Simulation summary

Q: What does G0W0 from r2SCAN, with spin-orbit coupling where it matters, averaged at 300 K give for zincblende SiC (start: r²SCAN, carriers: electrons)?
A: The average electron effective mass (G0W0) is 0.29 m₀.

Q: What does G0W0 from r2SCAN, with spin-orbit coupling where it matters, averaged at 300 K, over all directions give for K2TaSbO6 (P4/mmm)?
A: The average electron effective mass (G0W0) is 0.27 m₀.

Task: estimate the G0W0 from r2SCAN, with spin-orbit coupling where it matters, averaged at 300 K, over all directions result for NbS3-I (P-1).
Answer: average electron effective mass (G0W0) 0.64 m₀

Task: estimate the G0W0 from r2SCAN, with spin-orbit coupling where it matters, averaged at 300 K, over all directions result for LiBeP (Pnma) (start: r²SCAN, carriers: electrons).
Answer: average electron effective mass (G0W0) 0.54 m₀

Task: estimate the G0W0 from r2SCAN, with spin-orbit coupling where it matters, averaged at 300 K, over all directions result for Rb2BiTaO6 (Fm-3m).
Answer: average electron effective mass (G0W0) 0.27 m₀

Task: estimate the G0W0 from r2SCAN, with spin-orbit coupling where it matters, averaged at 300 K, over all directions result for Pd2HfS6 (P-3m1) (start: r²SCAN, carriers: electrons).
Answer: average electron effective mass (G0W0) 0.64 m₀

Q: What does G0W0 from r2SCAN, with spin-orbit coupling where it matters, averaged at 300 K, over all directions give for KNbS2 (P63/mmc)?
A: The average electron effective mass (G0W0) is 0.87 m₀.

Q: What does G0W0 from r2SCAN, with spin-orbit coupling where it matters, averaged at 300 K, over all directions give for cinnabar HgTe (P3121) (start: r²SCAN, carriers: electrons)?
A: The average electron effective mass (G0W0) is 0.27 m₀.